TASK gives near-interface oxygen vacancy in a-HfO₂/a-InGa₃Zn₂O₈ (interface 2, depth 3.0 Å into a-HfO₂, 3 hafnium neighbors) (remark: one site in one model; shallow levels aren't counted; a lower structure may be missing) a Fermi-level-independent charge state in the band gap of amorphous InGa₃Zn₂O₈ of 2 e.

r2SCAN predicts that near-interface oxygen vacancy in a-Al₂O₃/a-InGa₃Zn₂O₈ (in the amorphous Al₂O₃, 5.2 Å away from interface 1) (remark: one site in one model; shallow levels aren't counted; a lower structure may be missing) has a Fermi-level-independent charge state in the band gap of amorphous InGa₃Zn₂O₈ of 2 e.